When the reaction AlH3(N(CH3)3)* → AlH2(N(CH3)3)* + H* on Ir(111) precovered with 2.5 Me-amd per nm² (1.61 nm² cell, Me-amd: N,N'-dimethylacetamidinate) is calculated with harmonic transition-state theory on r²SCAN+rVV10//rev-vdW-DF2 (remark: the same calculation in rev-vdW-DF2 missed its lab check on clean surfaces' barriers; may be too fast, as any rise to the separated fragments isn't counted), the log10 of the probability of reaction per impinging gas molecule at 300 °C, provided the layer does not block it is 0.0.
When a nitrogen–strontium defect pair (N<sub>O</sub>–Sr<sub>Hf</sub>) in HfZrO<sub>4</sub> (hafnium zirconate) [Pc, no. 7] (ordered alloy, ground-state structure in each charge state) is calculated with DD-r²SCAN (remark: not checked against measurements), the (+/2+) defect level above the top of the valence band is 1.91 eV, the pressure coefficient of the (+2/+1) charge transition level with respect to the valence band edge is -17 meV/GPa and the pressure derivative of the (+2/+1) level depth below the conduction-band minimum is 31 meV/GPa.
When an In atom (bonded to 5 O at 2.06 to 2.31 Å and 1 F at 2.27 Å; bonded to the added F; 6.6 Å into the amorphous In3GaZn2O8 from the other interface) at an O vacancy with added 2 F (charge 0; 6.6 Å into the amorphous In3GaZn2O8 from the interface) in a stack of a-Al<sub>2</sub>O<sub>3</sub>-coated a-In<sub>3</sub>GaZn<sub>2</sub>O<sub>8</sub> is calculated with PBEsol ΔSCF on HSE06 geometries (remark: atoms' shifts narrowly missed their lab check; one small model of the interface; includes a wider rearrangement of the stack), the In 3d core-electron binding energy shift (ΔCEBE), zeroed at the interior average of the amorphous In<sub>3</sub>GaZn<sub>2</sub>O<sub>8</sub> film without the defect is 0.05 eV, the In 3d initial-state shift with respect to the average binding energy in the interior of the amorphous In<sub>3</sub>GaZn<sub>2</sub>O<sub>8</sub> without the defect is -0.01 eV and the final-state relaxation component of the indium 3d photoemission shift from the average line inside the amorphous In<sub>3</sub>GaZn<sub>2</sub>O<sub>8</sub> before the defect is introduced is 0.06 eV.
When initially bare a-HfO<sub>2</sub> with 10.0 HCl adsorbed per nm² (1.20 nm² surface cell) is calculated with r²SCAN+rVV10 (remark: a rebuilt layer, which a real surface needn't reach; one patch of a glass that a learned potential made), the average Bader charge before modification on lifted surface O bonded to 1 added H is -1.36 e, the mean net Bader charge after modification, lifted surface O atoms bonded to 1 added H atoms is -1.31 e, the mean bond length before surface treatment for the retained back bonds to hafnium of a lifted surface oxygen atom binding 1 added H is 2.154 Å and the average length of the remaining back bonds to Hf on the modified surface, for lifted surface O binding 1 added H is 2.084 Å.